Simulation summary

gaseous Y(EtCp)3, name: tris(ethylcyclopentadienyl)yttrium by binary-encounter-Bethe (BEB) theory on Hartree-Fock orbitals with an ωB97M-V threshold (remark: not checked against measurements; Hartree-Fock's electronic state may differ from DFT's) => peak total electron-impact ionization cross section 52.0 Å², electron energy at the peak of the ionization cross section 74 eV
antiparallel HfSe$_{2}$-on-ZrSe$_{2}$ bilayer along the AbC AcB → AbC BaC sliding path, site order bottom to top, uppercase = anion, coherently strained layers by rev-vdW-DF2 (remark: not checked against measurements) => lattice constant 3.751 Å, change in the electrostatic potential step (vacuum above minus below) -171.1 mV, switchable 2D polarization (half the magnitude of the change in the vertical dipole per area) 0.758 pC/m
substitutional Ru at the Ti site 3.8 Å below the Si/Ti-terminated Ti$_{5}$Si$_{3}$(0001) surface by RPBE on rescaled rev-vdW-DF2 geometries (remark: the same calculation in rev-vdW-DF2 missed its lab check on pure metals) => substitution energy (Ru taken from solid Ru, Ti returned to solid Ti) -0.16 eV
gaseous Ir(PMe3), name: (trimethylphosphine)iridium by PBE0-D3(BJ)//ωB97X-D3(BJ) (remark: not checked against measurements) => vertical ionization energy 6.69 eV, adiabatic ionization energy 6.53 eV